First-principles data

Task: estimate the r2SCAN+rVV10 result for the (0001) facet of MoTeSe (space group P$\bar{3}$m1).
Answer: ionization energy 5.71 eV

Q: What does r²SCAN give for the (0001) surface of akimotoite (MgSiO3) (space group R-3)?
A: The ionization energy is 5.22 eV.

Task: estimate the r²SCAN result for the (111) facet of In$_{3}$GaO$_{6}$ (space group Ia$\bar{3}$).
Answer: ionization energy 6.41 eV

Task: estimate the r2SCAN+rVV10 result for the (100) facet of SbI (space group C2/m).
Answer: ionization energy 5.49 eV

Task: estimate the r²SCAN result for the (310) facet of Bi$_{2}$(SeO$_{3}$)$_{2}$(SeO$_{4}$) (space group C2/c).
Answer: ionization energy 6.77 eV

Task: estimate the r²SCAN result for the (001) facet of Ag$_{2}$MgSnS$_{4}$ (space group P$\bar{4}$2m).
Answer: ionization energy 5.52 eV

Q: What does r²SCAN give for the (010) facet of Ag$_{3}$PSe$_{4}$ (space group Pmn2$_{1}$)?
A: The ionization energy is 5.28 eV.

Task: estimate the r2SCAN+rVV10 result for the (111) facet of BiInO$_{4}$ (space group P2/c).
Answer: ionization energy 6.16 eV

Q: What does r²SCAN give for the (110) surface of zinc-blende AlP (space group F-43m)?
A: The ionization energy is 5.96 eV.

Q: What does r2SCAN+rVV10 give for the (001) facet of KAg$_{4}$F$_{5}$ (space group I4/m)?
A: The ionization energy is 5.56 eV.

Task: estimate the r2SCAN+rVV10 result for the (010) facet of ZnBe$_{2}$Te$_{3}$ (space group Imm2).
Answer: ionization energy 5.49 eV

Q: What does r²SCAN give for the (001) facet of Ba$_{2}$TiO$_{4}$ (space group I4/mmm)?
A: The ionization energy is 3.37 eV.

Task: estimate the r²SCAN result for the (110) facet of Ca$_{2}$GeSiN$_{4}$ (space group I$\bar{4}$2m).
Answer: ionization energy 1.75 eV

Q: What does r²SCAN give for the (11$\bar{2}$0) facet of KAsF$_{6}$ (space group R$\bar{3}$)?
A: The ionization energy is 10.05 eV.

Task: estimate the r²SCAN result for the (111) surface of cubic K2SiH6 (space group Fm-3m).
Answer: ionization energy 4.02 eV

Q: What does r2SCAN+rVV10 give for the (01$\bar{1}$8) facet of RaSrNBr (space group R$\bar{3}$m)?
A: The ionization energy is 2.74 eV.

Q: What does r²SCAN give for the (11$\bar{1}$) facet of Na$_{2}$C$_{2}$O$_{4}$ (space group P2$_{1}$/c)?
A: The ionization energy is 6.12 eV.

Task: estimate the r²SCAN result for the (100) facet of cubic CsClO$_{4}$.
Answer: ionization energy 7.40 eV

Task: estimate the r²SCAN result for the (11$\bar{2}$0) facet of CaBeSbH (space group P3m1).
Answer: ionization energy 4.70 eV

Q: What does r²SCAN give for the (221) surface of CaO (space group Pm-3m)?
A: The ionization energy is 3.99 eV.

Q: What does r²SCAN give for the (001) facet of K2NiF4-type K$_{2}$CoF$_{4}$ (space group I4/mmm)?
A: The ionization energy is 3.28 eV.

Task: estimate the r²SCAN result for the (01$\bar{1}$2) facet of MgCN$_{2}$ (space group R$\bar{3}$m).
Answer: ionization energy 5.67 eV

Q: What does r²SCAN give for the (10$\bar{1}$2) facet of Ba$_{3}$NiSb$_{2}$O$_{9}$ (space group P$\bar{3}$m1)?
A: The ionization energy is 5.32 eV.

Task: estimate the r2SCAN+rVV10 result for the (110) facet of Rb$_{2}$Te$_{5}$ (space group C2/m).
Answer: ionization energy 3.80 eV